First-principles data

LaRuZn in P-6m2, hexagonal; optB88-vdW; formation energy from the elements: -0.2 eV atom⁻¹
InB5Sb6 in P3m1, trigonal; r2SCAN meta-GGA; formation energy from the elements: 0.3 eV atom⁻¹
Ti5Re3 in P4/mmm, tetragonal; r2SCAN meta-GGA; formation energy from the elements: -0.3 eV atom⁻¹
W3Mo in Cmmm, orthorhombic; r2SCAN meta-GGA; formation energy from the elements: 0.0 eV atom⁻¹